Simulation summary

NbMo3C2N2 (space group P-6m2), neutral C vacancy (V_{C}), 32-atom cell, chemical potentials of the pure elements | hybrid DFT (HSE06) (remark: doubtful: it includes the strain energy of another functional's geometry) | formation energy: 1.77 eV
TiNb2WAl12 (space group Cmm2), neutral antisite Ti on the Al sublattice (Ti_{Al}) (next to 8 Al, 2 Ti and 2 W), 48-atom cell, chemical potentials of the pure elements | DFT (PBEsol) | formation energy: 0.72 eV
Gd2ZnO4 (space group C2/m), neutral Gd vacancy (site 2 of 2), 28-atom cell, from the pure elements | SOGGA (remark: doubtful: it includes the strain energy of another functional's geometry) | formation energy: 12.87 eV
Rh2Ni5Al7 (space group P2/m), neutral antisite Rh on the Al sublattice (Rh_{Al}) (site 4 of 4), 28-atom cell, chemical potentials of the pure elements | DFT (r2SCAN) | formation energy: 2.22 eV
ordered Mg2Si0.25Ge0.75 (space group Pm-3m), neutral Ge vacancy (V_{Ge}), 24-atom cell, chemical potentials of the pure elements | DFT (PBEsol) | formation energy: 2.29 eV
BeGePAs (space group I212121), neutral antisite Be on the As sublattice (Be_{As}), 64-atom cell, chemical potentials of the pure elements | hybrid DFT (HSE06) (remark: doubtful: it includes the strain energy of another functional's geometry) | formation energy: 3.18 eV
NbMo2RuN4 (space group P3m1), neutral Ru vacancy (V_{Ru}), 32-atom cell, chemical potentials of the pure elements | DFT (r2SCAN) | formation energy: -2.13 eV
GdZnAsO (space group P4/nmm), neutral antisite Zn on the As sublattice (Zn_{As}), 32-atom cell, chemical potentials of the pure elements | BEEF-vdW (remark: doubtful: it includes the strain energy of another functional's geometry) | formation energy: 2.06 eV
Sn4As3S (space group Cmmm), neutral antisite Sn on the As sublattice (Sn_{As}) (site 1 of 2), 32-atom cell, chemical potentials of the pure elements | SG4 (remark: doubtful: it includes the strain energy of another functional's geometry) | formation energy: 0.52 eV
Fe6GaGe (space group P-6m2), neutral antisite Ge on the Fe sublattice (Ge_{Fe}) (site 2 of 2), 24-atom cell, chemical potentials of the pure elements | MS-B86bl (remark: doubtful: it includes the strain energy of another functional's geometry) | formation energy: 0.76 eV
LaRuNAs (space group P4/nmm), neutral La self-interstitial (La_{i}), 32-atom cell, chemical potentials of the pure elements | r²SCAN+D3(BJ)-ATM | formation energy: 2.95 eV
Ba6PtS5 (space group C2/m), neutral Ba self-interstitial (Ba_{i}), 36-atom cell, chemical potentials of the pure elements | DFT (PBEsol) | formation energy: 2.63 eV
Sc6AlN7 (space group R-3), neutral N interstitial, 28-atom cell, from the pure elements | DFT (r2SCAN) | formation energy: 3.16 eV
MgMn2Te4 (space group I41/amd), neutral Mn vacancy (V_{Mn}), 28-atom cell, chemical potentials of the pure elements | DFT (r2SCAN) | formation energy: 2.71 eV
W2MoCo3 (space group Pmm2), neutral Mo-on-W antisite (next to 9 Co, 1 Mo and 2 W), 36-atom cell, from the pure elements | optB88-vdW (remark: doubtful: it includes the strain energy of another functional's geometry) | formation energy: -0.02 eV
Sr4PbO5 (space group I4), neutral Pb vacancy (V_{Pb}), 40-atom cell, chemical potentials of the pure elements | DFT-LDA (remark: doubtful: it includes the strain energy of another functional's geometry) | formation energy: 2.22 eV
PtPd3Au2 (space group P4/mmm), neutral antisite Pd on the Au sublattice (Pd_{Au}), 24-atom cell, chemical potentials of the pure elements | hybrid DFT (HSE06) (remark: doubtful: it includes the strain energy of another functional's geometry) | formation energy: 0.11 eV
Pd3CuO6 (space group R3), neutral Cu vacancy, 40-atom cell, from the pure elements | hybrid DFT (HSE06) (remark: doubtful: it includes the strain energy of another functional's geometry) | formation energy: 0.82 eV
Sr4SbP2 (space group I-42d), neutral Xe interstitial, 28-atom cell, from the pure elements | DFT (r2SCAN) (remark: doubtful: a reported test of magnetic order or of stability may not show what is said of it) | formation energy: 0.86 eV
PtNb2Se6 (space group C2/m), neutral Se vacancy (site 1 of 3), 27-atom cell, from the pure elements | SevenNet-l3i5 (machine-learned potential) (remark: doubtful: it includes the strain energy of another functional's geometry) | formation energy: 1.71 eV
YSc4 (space group C2/m), neutral antisite Y on the Sc sublattice (Y_{Sc}), 30-atom host supercell, Y-rich regime | vdW-DF2 (remark: doubtful: it includes the strain energy of another functional's geometry) | formation energy: 0.15 eV
Hf6TiN7 (space group R-3), neutral N vacancy (next to 6 Hf), 28-atom cell, from the pure elements | DFT (r2SCAN) (remark: doubtful) | formation energy: 3.52 eV
ScHfZr2N4 (space group P2/m), neutral Sc vacancy (V_{Sc}), 32-atom cell, chemical potentials of the pure elements | hybrid DFT (HSE06) (remark: doubtful: it includes the strain energy of another functional's geometry) | formation energy: 3.73 eV
Sr6Mg2N (space group Fm-3m), neutral antisite Sr on the Mg sublattice (Sr_{Mg}), 36-atom cell, chemical potentials of the pure elements | DFT (r2SCAN) | formation energy: 0.78 eV